Computed values

Formula & Space group & Case & Theory & Substitution energy [eV] \\
\hline
Zr3NbC4 & R-3m & Sn on the Nb site, 1 out of 4 & r²SCAN & 5.37 \\